DFT-r2SCAN gives Ga2Ra2O5 in #61 a magnetic moment per atom of 0.00 μB/atom. the study of a defect (r2SCAN, against HSE06's band edges) predicts that Ni in an interstitial position (Ni_i) in MoCu2O4 in #70 has a defect formation energy E_f (EF at midgap, most favorable chemical potentials) of 2.67 eV and an interstitial E_f at EF = Eg/2 (elemental chemical potential) of 1.55 eV. DFT-r2SCAN gives GaLaBaO4 in #19 a magnetic moment per atom of 0.00 μB/atom. DFT-HSE06 gives Ba6Mo3O18S in #146 a theoretical band gap of 4.14 eV. DFT-r2SCAN predicts that Pd13Mo3 in #38 has a bulk modulus B of 203 GPa. r2SCAN+rVV10 gives BiAgTe in #12 a formation energy of -0.05 eV/atom. r2SCAN+rVV10 predicts that La4O in #221 has a ρ_calc of 6.88 g/cm^3, a signed distance to the hull of all other phases (positive above) of 18 meV per atom, a cohesive energy per atom of 5.19 eV/atom and a DOS(EF) of 1.07 per eV per atom. r2SCAN+rVV10 gives the (0001) surface of Al2BaSb2O7 in #155 an ionization potential (IP) of 4.84 eV. the study of a defect in DD-RSH-CAM (with r2SCAN+rVV10's lattice and size correction) predicts that a S-site vacancy (V_S) in NdSBr in #14 (remark: 4f levels left out) has a min(ET − EV, EC − ET) for the deepest defect level in DD-RSH-CAM of 1.44 eV and a DD-RSH-CAM donor ionisation energy E_CBM − ED of the anion vacancy of 0.88 eV. DFT-HSE06 predicts that alpha-VAgO3 in #15 has a theoretical band gap of 3.12 eV. HSE06+D3 gives Er3Cu3Sb4 in I-43d (remark: 4f moments left out) a magnetic moment per atom of 0.00 μB/atom. DFT-r2SCAN gives the (011) surface of MgSeO4 in #63 an ionization potential (IP) of 8.28 eV. DFT-r2SCAN predicts that Hg2PdK3 in #71 has a shear modulus μ of 4 GPa and a Young's modulus of elasticity of 10 GPa. DFT-HSE06 predicts that CdCu6GeS8 in #216 has a formation energy of -0.28 eV/atom. r2SCAN+rVV10, against HSE06's band edges predicts that substitutional Pd on the Ag site (Pd_Ag) in Ag3PS4 in #31 has a depth ΔE of the deepest defect level from the closer of Ec and Ev of 0.99 eV, a donor ionization energy of 1.76 eV and a dopant acceptor level above the VBM of 1.34 eV. r2SCAN+rVV10, without spin-orbit coupling, over all directions gives ScPS4 in #2 an effective mass of electrons of 1.24 m_e.